First-principles data

| compound | space group | case | method | remark | result |
|---|---|---|---|---|---|
| baddeleyite-type HfO<sub>2</sub> | - | defect pair of a silicon dopant on a hafnium site and an yttrium dopant on a hafnium site (Si<sub>Hf</sub>–Y<sub>Hf</sub>), charge -1, C1 symmetry, local vibrational mode: the highest of 3, mainly a stretch of O-Si | r²SCAN | the structure may be metastable in r2SCAN | share of the mode's kinetic energy (on an O 1.63 Å from the defect's Si) 0.50; share of the mode's kinetic energy (on the defect's Si) 0.36; share of the mode's kinetic energy (on an O 1.66 Å from the defect's Si) 0.04; share of the mode's kinetic energy (on an O 1.64 Å from the defect's Si) 0.04 |
| alpha-quartz SiO<sub>2</sub> | P3<sub>2</sub>21, No. 154 | defect pair of a carbon dopant on a silicon site and a fluorine dopant on an oxygen site (C<sub>Si</sub>–F<sub>O</sub>), charge +1, C1 symmetry, local vibrational mode: the 3rd highest of 4, mostly of atoms other than the defect's C and F | r²SCAN | may lie within the host's longitudinal optical band | share of the mode's kinetic energy (on an O 1.28 Å from the defect's C, the higher in share of 2 such) 0.30; share of the mode's kinetic energy (on an O 1.28 Å from the defect's C, the lower in share of 2 such) 0.30; share of the mode's kinetic energy (on an O 1.27 Å from the defect's C) 0.29 |